Crystal & Space group & Method & Remark & Result \\
\hline
Fe₅Ni₆Cu & Cmmm & EAM (force field) & - & Voigt–Reuss–Hill shear modulus 56.20 GPa; Hill Young's modulus E_H 148.6 GPa; VRH Poisson's ratio 0.322; longitudinal sound velocity v_l (polycrystalline) 5.025 km/s; v_t (polycrystal) 2.576 km/s; Θ_D (elastic) 382.2 K \\
MgCu₂SiS₂Se₂ & Fmm2 & PET-OMat-S (machine-learned potential) & - & Voigt–Reuss–Hill shear modulus 26.98 GPa; Hill Young's modulus E_H 71.36 GPa; VRH Poisson's ratio 0.323; longitudinal sound velocity v_l (polycrystalline) 5.045 km/s; v_t (polycrystal) 2.581 km/s; Θ_D (elastic) 314.1 K \\
Zr3GeO8 & P-43m & DFT-r2SCAN & - & Voigt–Reuss–Hill shear modulus 99.73 GPa; Hill Young's modulus E_H 262.4 GPa; VRH Poisson's ratio 0.315; longitudinal sound velocity v_l (polycrystalline) 7.814 km/s; v_t (polycrystal) 4.058 km/s; Θ_D (elastic) 611.0 K \\
TiCo₂Al₂ & I4mm & PET-OMat-S (machine-learned potential) & - & Voigt–Reuss–Hill shear modulus 79.56 GPa; Hill Young's modulus E_H 202.7 GPa; second-order elastic constant C11 240.6 GPa; second-order elastic constant C12 91.47 GPa; second-order elastic constant C13 120.2 GPa; second-order elastic constant C33 198.9 GPa \\
MgZn₃In₄As₄Se₄ & R3m & PET-OMat-S (machine-learned potential) & - & Voigt–Reuss–Hill shear modulus 23.22 GPa; Hill Young's modulus E_H 60.08 GPa; second-order elastic constant C11 85.63 GPa; second-order elastic constant C12 33.98 GPa; second-order elastic constant C13 27.31 GPa; second-order elastic constant C33 88.32 GPa \\
Ba₃Ca₄ & I4/mmm & PET-MAD-S 1.6 (machine-learned potential) & doubtful: it relaxed to a cell whose proportions differ from the given one's by over 8% & Voigt–Reuss–Hill shear modulus 5.65 GPa; Hill Young's modulus E_H 14.61 GPa; second-order elastic constant C11 14.37 GPa; second-order elastic constant C12 11.62 GPa; second-order elastic constant C13 10.82 GPa; second-order elastic constant C33 11.88 GPa \\
CdGaAsSe & R3m & PET-OMat-S (machine-learned potential) & - & Voigt–Reuss–Hill shear modulus 24.59 GPa; Hill Young's modulus E_H 63.27 GPa; VRH Poisson's ratio 0.287; longitudinal sound velocity v_l (polycrystalline) 3.962 km/s; v_t (polycrystal) 2.166 km/s; Θ_D (elastic) 240.8 K \\
Cd₂SnSiAs₄ & I4̄ & DFT-PBEsol & - & Voigt–Reuss–Hill shear modulus 27.83 GPa; Hill Young's modulus E_H 72.49 GPa; second-order elastic constant C11 87.67 GPa; second-order elastic constant C12 48.02 GPa; second-order elastic constant C13 49.62 GPa; second-order elastic constant C33 80.78 GPa \\
Rh2CoSe6 & C2/m & MACE-MPA-0 (machine-learned potential) & - & Voigt–Reuss–Hill shear modulus 40.33 GPa; Hill Young's modulus E_H 106.4 GPa; VRH Poisson's ratio 0.319; longitudinal sound velocity v_l (polycrystalline) 4.604 km/s; v_t (polycrystal) 2.374 km/s; Θ_D (elastic) 296.3 K \\
FeCo₅Pt₆ & P4/mmm & MACE-MPA-0 (machine-learned potential) & - & Voigt–Reuss–Hill shear modulus 107.9 GPa; Hill Young's modulus E_H 280.3 GPa; second-order elastic constant C11 420.8 GPa; second-order elastic constant C12 111.0 GPa; second-order elastic constant C13 181.2 GPa; second-order elastic constant C33 305.7 GPa \\
Co₃AgCu₃ & R3m & EAM (force field) & - & Voigt–Reuss–Hill shear modulus 36.81 GPa; Hill Young's modulus E_H 101.1 GPa; second-order elastic constant C11 197.8 GPa; second-order elastic constant C12 104.5 GPa; second-order elastic constant C13 87.37 GPa; second-order elastic constant C33 241.2 GPa \\
Sr₃SiN₃ & R3̄ & MACE-MPA-0 (machine-learned potential) & - & Voigt–Reuss–Hill shear modulus 39.65 GPa; Hill Young's modulus E_H 96.99 GPa; second-order elastic constant C11 123.7 GPa; second-order elastic constant C12 39.97 GPa; second-order elastic constant C13 26.75 GPa; second-order elastic constant C33 97.50 GPa \\